Q: What does PBE+U give for Mg2Mn9GaO16 (space group R3m)?
A: The net spin moment is 1.36 μ_B/atom.

Task: estimate the DFT (LDA) result for Mn2HfTiO6 (space group R3) (+1% biaxial strain in the (0001) plane, other dimensions held).
Answer: net spin moment 0.00 μ_B/atom

Q: What does optB88-vdW give for MnPS3 (space group C2/m) (+0.8% biaxial strain in the (001) plane)?
A: The net spin moment is 0.00 μ_B/atom.

Q: What does DFT-PBEsol give for Co4B3 (space group C2/c)?
A: The net spin moment is 0.17 μ_B/atom.

Task: estimate the DFT-PBE result for Co3Rh (space group Cmmm) (+1.6% biaxial strain in the (010) plane, other dimensions held).
Answer: net spin moment 1.46 μ_B/atom

Q: What does PBE+D3(BJ) give for NbW2VS8 (space group P3m1) (+0.75% biaxial strain in the (0001) plane)?
A: The net spin moment is 0.08 μ_B/atom.

Task: estimate the DFT-PBEsol result for NbFeBa2O6 (space group P4/mmm) (+2% uniaxial strain along [100]) (remark: not the ground state).
Answer: net spin moment 0.39 μ_B/atom

Task: estimate the PBEsol+U result for MnCO3 (space group R-3c) (on the lattice of ZnCO3).
Answer: net spin moment 1.00 μ_B/atom

Q: What does PBE+SOC give for Cu3Au-type Zn3Mn (remark: not the ground state)?
A: The net spin moment is 0.64 μ_B/atom.

Q: What does DFT-PBE give for CoHfLi2P2 (space group P-4m2)?
A: The net spin moment is 0.16 μ_B/atom.

Q: What does DFT-r2SCAN give for Fe9Mn3O16 (space group Pmm2)?
A: The net spin moment is 0.02 μ_B/atom.

Q: What does rSCAN give for MnHfBa2O6 (space group P4/mmm) (remark: not the ground state)?
A: The net spin moment is 0.32 μ_B/atom.